Within r2SCAN, YMgNpO6 [P-31c, no. 163] is found to have an E(VB) − E(VB−1) of 0.18 eV.